DFT results

When triclinic NbNaRb₂S₄ [P1̄] is calculated with r2SCAN+rVV10 shifted to the HSE06 gap, the n∞ is 2.07, the ε_inf is 4.29, the real refractive index (589 nm) is 2.19, the birefringence Δn at long wavelengths is 0.048, the birefringence at a wavelength of 589 nm is 0.058 and the Abbe no. is 11. When monoclinic SbNH₃F₆ [C2/c] is calculated with r2SCAN+rVV10 shifted to the HSE06 gap, the n∞ is 1.46, the ε_inf is 2.14, the real refractive index (589 nm) is 1.47, the birefringence Δn at long wavelengths is 0.005, the birefringence at a wavelength of 589 nm is 0.006 and the Abbe no. is 89.